Simulation summary

r2SCAN run on rhombohedral KInI₃ (#146) finished: conduction-band effective mass = 0.39 m_e
SevenNet-l3i5 (machine-learned potential) run on trigonal Li₃ScAs₂ (#164) finished: polycrystalline shear modulus in the Voigt-Reuss-Hill approximation = 32.94 GPa, modulus of elasticity (Hill average) = 82.77 GPa, elastic constant C11 = 110.6 GPa, elastic constant C12 = 36.05 GPa, elastic constant C13 = 31.51 GPa, elastic constant C33 = 92.83 GPa
r2SCAN run on tetragonal Fe₂Co (#139) finished: K_0 = 195 GPa
r2SCAN run on tetragonal TaNi₆Cd (#123), -3% (001) biaxial strain, out-of-plane dimension fixed finished: average DOS within approximately ±0.2 eV of the Fermi level = 0.739 states/eV per atom, E(ε) − E(0) = 34.24 meV atom⁻¹, mean in-plane stress σ_∥ (positive = tensile) = -15.67 GPa
PBEsol run on rhombohedral TaRuCu₃Pt (#160) finished: calculated band gap = 0.00 eV
TPSSh run on monoclinic ordered In₀.₇₅Ga₀.₂₅S (#8), under biaxial strain of +2% in the (100) plane finished: calculated band gap = 1.17 eV
SCAN run on Hf7AlC2N2 (Pmm2) (remark: doubtful: it includes the strain energy of another functional's geometry) finished: ΔH_f = -0.92 eV per atom
rSCAN run on cubic Cs₂TlBiCl₆ (#225) finished: ΔH_f = -1.63 eV per atom
HSE06 run on pyrochlore-type lanthanum zirconate, under biaxial strain of +1% in the (001) plane finished: conduction-band effective mass = 0.84 m_e
HSE06 run on tetragonal Sc₅HfAu₄ (#123) finished: ΔH_f = -0.66 eV per atom
MACE-MPA-0 (machine-learned potential) run on hexagonal FeCoSi (#194) finished: cell volume per atom = 11.2 Å³/atom
MACE-MPA-0 (machine-learned potential) run on BaPO3 (Fm-3m) finished: ΔH_f = -1.96 eV per atom